formula & space group & case & functional & remark & result \\
\hline
aqueous [GeF5-F]²⁻ & - & starting structure, before any attack on the bond at the dash & ωB97M-V/SMD//B3LYP-D4 & continuum solvation is poor at so high a charge & Ge-F Wiberg bond order (bond to the leaving group) 0.51; intrinsic atomic orbital charge on the central Ge 1.89 e; intrinsic atomic orbital charge on the leaving F -0.65 e; HOMO energy -11.810 eV; LUMO energy (may be a diffuse state) 0.972 eV \\
dissociative (e,2e) reaction of gas-phase SnBr leading to Br⁺ and atomic Sn & - & - & ωB97M-V//ωB97X-D3(BJ) & not checked against measurements; an atom's spin-orbit lowering may be too small & thermochemical threshold energy at 0 K 15.00 eV \\
wurtzite GaN containing 8.33 at.% gadolinium relative to total cations & - & (0001) film, +2% epitaxial strain, one Ga$_{44}$Gd$_4$N$_{48}$ SQS supercell & r2SCAN+rVV10 & - & mean Bader charge of Ga 1.64 e; mean Bader charge of Gd 1.92 e; mean Bader charge of N -1.67 e \\
cubic CoSi$_2$ & No. 225 & fluorite, under uniaxial compressive stress in the [110] direction & GGA-PBEsol & past the first instability in r2SCAN & true compressive stress (at 16% compressive strain) 15.8 GPa; true compressive stress (at 18% compressive strain) 18.3 GPa; true compressive stress (at 19% compressive strain) 19.7 GPa; true compressive stress (at 20% compressive strain) 19.2 GPa; true compressive stress (at 20.5% compressive strain) 18.2 GPa; true compressive stress (at 21% compressive strain) 16.3 GPa \\
cyclo[C(CCH2)CHCHCHCH] adsorbed on Al/Ir-terminated IrAl(110) & - & - & detailed balance with unit sticking on rev-vdW-DF2 & this method missed its lab check on binding energies & log10 of the desorption rate constant in s⁻¹ (200 °C) -12.2; log10 of the desorption rate constant in s⁻¹ (300 °C) -6.6; log10 of the desorption rate constant in s⁻¹ (400 °C) -2.7 \\
reaction cyclo[CCHCHCHCH]* → CHCHCHCHC* on Si-terminated TiSi(210) (axes b < c < a) & - & - & r2SCAN+rVV10//rev-vdW-DF2 & not checked against measurements & reaction energy (each species adsorbed separately) 0.31 eV \\
an isolated pair of neutral Be and P atoms & - & lowest electronic state found, relative to the separate atoms & scalar-relativistic ωB97M-V & not checked against measurements & interaction energy (0.7 Å apart) 71.07 eV; interaction energy (0.8 Å apart) 46.98 eV; interaction energy (0.9 Å apart) 32.23 eV; interaction energy (1 Å apart) 22.23 eV; interaction energy (1.1 Å apart) 14.89 eV; interaction energy (1.2 Å apart) 9.513 eV \\
CF$_4$ adsorption complex on an amorphous SiO$_2$ surface carrying Si-CH$_3$ groups (4.1 groups/nm²) & - & 0.69 intact molecules per nm² & ωB97M-V//r2SCAN+rVV10 & not checked against measurements; one small patch, and a learned potential made the glass & adsorption energy (negative if bound) -0.33 eV \\